{"compound": "ordered Sn0.25Ge0.625Si0.125", "space_group": "R3m", "system": "neutral germanium monovacancy (site 1 of 5), 32-atom supercell", "method": "SCAN", "electronic density of states near the Fermi level (within about 0.4 eV) [states/eV per atom]": 0.221}
{"compound": "FeS", "system": "two-dimensional structure", "method": "LDA", "electronic density of states near the Fermi level (within about 0.4 eV) [states/eV per atom]": 0.530}
{"compound": "Sc3BIn", "space_group": "R-3m", "method": "r2SCAN", "remark": "doubtful", "electronic density of states near the Fermi level (within about 0.4 eV) [states/eV per atom]": 0.711}
{"compound": "NiIrSi2", "space_group": "Pmn21", "system": "copper at the iridium position, x_Cu = 12.5%", "method": "LDA", "electronic density of states near the Fermi level (within about 0.4 eV) [states/eV per atom]": 0.229}
{"compound": "ordered Sn0.375Si0.625", "space_group": "R3", "method": "optB86b-vdW", "electronic density of states near the Fermi level (within about 0.4 eV) [states/eV per atom]": 0.243}
{"compound": "Ti5SnN6", "space_group": "C2/m", "system": "neutral tin-on-titanium antisite defect (site 2 of 3), 24-atom supercell", "method": "r2SCAN", "electronic density of states near the Fermi level (within about 0.4 eV) [states/eV per atom]": 0.431}
{"compound": "hexagonal RhB", "system": "neutral rhodium monovacancy, 32-atom supercell", "method": "PBEsol", "electronic density of states near the Fermi level (within about 0.4 eV) [states/eV per atom]": 0.181}
{"compound": "Ca5Si3", "space_group": "Fmmm", "system": "aluminum at the silicon position (8-fold site), 1 of 12 replaced", "method": "PBEsol", "remark": "doubtful", "electronic density of states near the Fermi level (within about 0.4 eV) [states/eV per atom]": 0.464}